DFT results

PBEsol+D3(BJ) run on CdMg2O6Te in #146 finished: computed largest energy gap near the Fermi level = 1.988 eV, computed energy gap between occupied and unoccupied states = 1.988 eV
r2SCAN+SOC run on CaPt5Y4 in #123, (101) facet, 13.5 Å film finished: DOS near EF (about ±0.2 eV) = 0.542 states/eV per atom
r2SCAN+SOC run on Hf3Al2 in P42/mnm, (100) surface, 11.2 Å film finished: electron work function = 3.8 eV
HLE17 run on B2NP in #26, (110) facet, 10.0 Å film finished: computed band-gap energy = 1.6 eV
r2SCAN run on In2MgRu in #63, Fe on the Ru site, 1 in 6 finished: substitutional energy = 0.9 eV
HSE06 run on AlMg2Pd5 in #55, (100) facet, 8.1 Å film (remark: doubtful: it includes the strain energy of another functional's geometry) finished: γ_surf = 1.5 J m⁻²
WC run on AgAlSnTe4 in #82, neutral Ag-on-Al antisite, 35-atom cell, from the pure elements (remark: doubtful: it includes the strain energy of another functional's geometry) finished: formation enthalpy = 2.1 eV
optPBE-vdW run on Au5Ga2Sn2 in #2 finished: ΔEf = -0.2 eV/atom
SevenNet-l3i5 (machine-learned potential) run on Ga2MgNi2Y in #164, (10-10) facet, 3.6 Å film finished: γ_surf = 1.3 J m⁻²
SevenNet-l3i5 (machine-learned potential) run on In2Pd4Ti3 in #164 finished: ΔEf = -0.6 eV/atom
LDA run on Hf4S9SeZr in #156, neutral S self-interstitial, 45-atom cell finished: computed largest energy gap near the Fermi level = 0.382 eV, computed energy gap between occupied and unoccupied states = 0.382 eV
HSE06 run on CoCr2Te4 in C2/m, (110) surface, 11.2 Å film finished: computed band-gap energy = 0.0 eV
HSE06 run on Bi2Cl9Cs3 in #150, (10-11) facet, 10.8 Å film finished: VBM depth below vacuum = 6.9 eV
HISS run on Hf6Sn2Ge, (10-10) film, about 13 Å thick (on the ordered crystal's own axes), with Pb for the outermost Sn finished: DOS near EF (about ±0.2 eV) = 0.482 states/eV per atom
PBEsol run on Pb4S4SeSn in #8, (010) facet, 6.3 Å film finished: VBM depth below vacuum = 4.1 eV
AM05 run on AlY8 in #139, (101) facet, 8.7 Å film finished: electron work function = 2.1 eV